Simulation summary

Mg2Hg2Se3Te (Cm); PBE; lowest optical phonon frequency at Γ (imaginary shown as negative): 23.11 1/cm
Al4PSb3 (P-4m2), +3% shear deformation between [001] and [110]; PBEsol; lowest optical phonon frequency at Γ (imaginary shown as negative): 54.04 1/cm
IrCo2RuSi4 (Pm); MACE-MPA-0 (machine-learned potential); lowest optical phonon frequency at Γ (imaginary shown as negative): 104.7 1/cm
SSeI4 (Cmmm), at 1 GPa; rev-vdW-DF2; lowest optical phonon frequency at Γ (imaginary shown as negative): -164.3 1/cm
SnSi5C4Ge2 (P3m1); PET-OMAD-S (machine-learned potential); lowest optical phonon frequency at Γ (imaginary shown as negative): 52.45 1/cm
Li2NaPb (Fm-3m); revPBE; lowest optical phonon frequency at Γ (imaginary shown as negative): 122.3 1/cm
GeHf2N4 (Pm); MACE-MPA-0 (machine-learned potential); lowest optical phonon frequency at Γ (imaginary shown as negative): 64.85 1/cm
Pd3Al (Pm-3m); PBEsol; lowest optical phonon frequency at Γ (imaginary shown as negative): 128.8 1/cm
Ag2CaSiO4 (I-42m); SevenNet-0 (machine-learned potential); lowest optical phonon frequency at Γ (imaginary shown as negative): 60.72 1/cm
half-Heusler yttrium platinum bismuthide; r²SCAN; lowest optical phonon frequency at Γ (imaginary shown as negative): 111.4 1/cm
potassium hexabromotellurate (Fm-3m), at 2 GPa; MACE-MPA-0 (machine-learned potential); lowest optical phonon frequency at Γ (imaginary shown as negative): -36.88 1/cm
ScHg3C (Pm-3m); PET-OMat-S (machine-learned potential); lowest optical phonon frequency at Γ (imaginary shown as negative): -72.80 1/cm
PdCoGaAl (P4mm); SevenNet-l3i5 (machine-learned potential); lowest optical phonon frequency at Γ (imaginary shown as negative): 66.84 1/cm
SnC7 (P-6m2); GFN1-xTB (tight binding) (remark: doubtful: it relaxed to a cell whose proportions differ from the given one's by over 8%); lowest optical phonon frequency at Γ (imaginary shown as negative): -847.6 1/cm
Al2Mo (Fm-3m); EAM (force field); lowest optical phonon frequency at Γ (imaginary shown as negative): 167.4 1/cm
w-aluminum nitride, keeping the GaN lattice; PBEsol; lowest optical phonon frequency at Γ (imaginary shown as negative): 232.3 1/cm; ε∞ (isotropic average): 4.770; static refractive index n(0) averaged over directions: 2.184; extraordinary minus ordinary refractive index: 0.059 [experiment: unstrained AlN (P63mc): electronic permittivity = 4.6, refractive index = 2.15 (at 413.3 nm)]
GaAlNP (P3m1), +2.4% strain along the [11-20] axis, no transverse cell relaxation; PET-OMat-S (machine-learned potential); lowest optical phonon frequency at Γ (imaginary shown as negative): 108.9 1/cm
Ru2PtNi2Si10 (R3m); PET-OMat-S (machine-learned potential); lowest optical phonon frequency at Γ (imaginary shown as negative): 41.16 1/cm
Sr2SnZrO6 (Pmm2); SevenNet-0 (machine-learned potential); lowest optical phonon frequency at Γ (imaginary shown as negative): 42.56 1/cm
WMoN2 (Pmm2); MACE-MPA-0 (machine-learned potential); lowest optical phonon frequency at Γ (imaginary shown as negative): 152.1 1/cm
Al4PAs3 (Amm2); PBEsol; lowest optical phonon frequency at Γ (imaginary shown as negative): 70.67 1/cm
Mn4HgO8 (C2/m); MACE-MPA-0 (machine-learned potential) (remark: doubtful); lowest optical phonon frequency at Γ (imaginary shown as negative): 25.70 1/cm
TiNbGe4 (F222); PET-MAD-S 1.6 (machine-learned potential); lowest optical phonon frequency at Γ (imaginary shown as negative): 97.81 1/cm
SnSi7C8 (R3m); PET-OMAD-S (machine-learned potential); lowest optical phonon frequency at Γ (imaginary shown as negative): 72.75 1/cm